Simulation summary

SnPtGe (F-43m)
functional: DFT (PBEsol)
theoretical band gap: 0.00 eV

ordered Ga0.8Al0.2P0.6As0.4 (R3m), -3% biaxial strain in the (10-10) plane
functional: DFT (PBEsol)
frequency of the lowest Γ-point optical mode (negative values denote imaginary frequencies): 43.08 cm^-1

AgAlS2 (C2/c)
functional: SCAN
remark: doubtful: it includes the strain energy of another functional's geometry
formation energy: -0.82 eV per atom

KCaScF6 (P-6)
functional: DFT (r2SCAN)
formation energy: -3.95 eV per atom